Simulation summary

Task: estimate the GFN1-xTB (tight binding) result for GeCSi10 (Cm) (+3.38% shear strain between [010] and [001]).
Answer: elastic strain energy 2.626 meV per atom and shear stress σs 1.219 GPa

Task: estimate the DFT-PBE result for ordered InP0.25As0.25Sb0.5 (R3m) (-1% biaxial strain in the (0001) plane).
Answer: elastic strain energy 1.639 meV per atom and average of the two in-plane principal stresses (tension taken as positive) -0.933 GPa

Q: What does SevenNet-0 (machine-learned potential) give for TiTaO4 (Cmmm) (-0.5% biaxial strain in the (100) plane)?
A: The elastic strain energy is 0.778 meV per atom and the average of the two in-plane principal stresses (tension taken as positive) is -2.191 GPa.

Q: What does DFT-PBE give for a two-dimensional structure of ordered In0.5Ga0.5Se (+1.5% biaxial strain in its plane)?
A: The elastic strain energy is 3.367 meV per atom and the avg. in-plane σ2D (tension > 0) is 1.021 N/m.